{"formula": "Cs4VSe4", "sg": "P-421c", "xc": "r2SCAN", "density ρ [g/cm^3]": 4.01, "E_hull (compound itself excluded from the hull) [meV/atom]": 41, "E_coh per atom [eV/atom]": 3.21}
{"formula": "PtSn3S8", "sg": "No. 164", "xc": "optB88-vdW", "density ρ [g/cm^3]": 5.02, "E_hull (compound itself excluded from the hull) [meV/atom]": 5}
{"formula": "AcHg2", "sg": "No. 74", "xc": "PBEsol", "density ρ [g/cm^3]": 12.55, "total DOS at the Fermi energy [per eV per atom]": 0.89}
{"formula": "Lu2SnO", "sg": "No. 129", "xc": "r2SCAN+rVV10", "density ρ [g/cm^3]": 9.93, "E_hull (compound itself excluded from the hull) [meV/atom]": 49, "E_coh per atom [eV/atom]": 5.91, "total DOS at the Fermi energy [per eV per atom]": 0.12}